compound; space group; system; method; remark; result
AlGa₂N₂P; P3m1, trigonal; pressurized to 20 GPa; HSE06; -; calculated bandgap 0.0 eV
NaLiInSbS4; P2/m; -; r2SCAN; -; E_form -0.9 eV per atom
Co3Pt4Cu5; P3m1; -0.75% uniaxial strain along [11-20]; PBEsol; -; "density of states within about 0.4 eV of the Fermi energy 0.747 states/eV per atom; spin polarization near the Fermi level -32.97 %; maximum atom-resolved spin moment 1.834 μB; total energy per atom referenced to zero strain 0.662 meV/atom; uniaxial stress σ (positive in tension) -2.300 GPa"
Be₂Mg₃Se₂Te₃; R3m, rhombohedral; +2% biaxial strain in (0001), no Poisson relaxation; r2SCAN+rVV10; -; calculated minimum direct energy gap 1.911 eV
BaLaMn₂S₅; P4/mmm, tetragonal; pressurized to 2 GPa; PBEsol; -; "unit cell dimension a 4.637 Å; c-axis lattice parameter 8.611 Å; mass per unit volume 4.899 g/cm^3; average nearest-neighbour interatomic distance 2.485 Å; minimum first-shell distance around S 2.280 Å; first-shell S bond distance (max.) 2.333 Å"
Pd3In2; P-3m1; -; AM05; -; volume per atom 18 A^3/atom
Cu₃NiTe₄; P4̄3m, cubic; in the Cu₃ZnTe₄ lattice; r2SCAN+rVV10; -; density of states within about 0.2 eV of the Fermi energy 0.622 states/eV per atom
CsSe₂Ti; C2/c, monoclinic; -; HSE06; doubtful; hole conductivity effective mass (directional harmonic mean) 3.860 m_e